Simulation summary

According to r²SCAN molecular dynamics, the recoil ejection of AlCl from the surface of initially adsorbate-free Al(100) slab with Cl added at an areal density of 6.3 nm⁻² (kick along the outward normal to the group fragment of 1 Al and 1 Cl as a whole with ligands that it shared with its neighbours, which has 7 Al-Al and 1 Cl-Al bonds to the surface and whose Al lies 5.03 Å below the highest atom, 1.27 nm² cell at 0 K, one trajectory after a recoil of 4.885 eV) has a largest displacement in the slab (as the fragment of 1 Al and 1 Cl comes clear) of 1.37 Å.
According to r²SCAN molecular dynamics, the recoil ejection of OH from the surface of rearranged form of bare monoclinic HfO2(001), then modified (added HCl: 0.9 per nm²) (kick along the outward normal to the group OH as a whole, which has 2 O-Hf bonds to the surface and whose O lies 0.94 Å below the highest atom, 1.06 nm² cell at 0 K, one trajectory after a recoil of 7.646 eV) has a greatest atomic displacement in the substrate at the instant the recoiling OH escapes of 0.54 Å.
According to r²SCAN molecular dynamics, the recoil ejection of GeCl from the surface of (100) germanium substrate, originally bare with buckled dimers in a p(2×2) pattern, that has taken up 3.1 × 10¹⁴ HCl/cm² (kick along the outward normal to the group GeCl as a whole, which has 3 Ge-Ge bonds to the surface and whose Ge lies 2.03 Å below the highest atom, 1.28 nm² cell at 0 K, one trajectory after a recoil of 6.964 eV) has a greatest atomic displacement in the substrate at the instant the recoiling GeCl escapes of 1.43 Å.
At the r²SCAN molecular dynamics level, the recoil ejection of GeCl from the surface of Si0.5Ge0.5(100)-(2×1) with one H on each dimer atom, then H replaced by Cl at 6.5 per nm² (kick along the outward normal to the group GeCl as a whole, which has 3 Ge-Si bonds to the surface and whose Ge lies 2.09 Å below the highest atom, 1.22 nm² cell at 0 K, one trajectory after a recoil of 7.902 eV) shows a greatest atomic displacement in the substrate at the instant the recoiling GeCl escapes of 1.38 Å.
According to r²SCAN molecular dynamics, the recoil ejection of NH2 from the surface of AlN(10-10):NH2,H (NH2 on each top Al, H on each top N) (kick along the outward normal to the group NH2 as a whole, which has 1 N-Al bond to the surface and whose N lies 0.77 Å below the highest atom, 0.93 nm² cell at 0 K, one trajectory after a recoil of 5.448 eV) has a greatest atomic displacement in the substrate at the instant the recoiling NH2 escapes of 0.75 Å.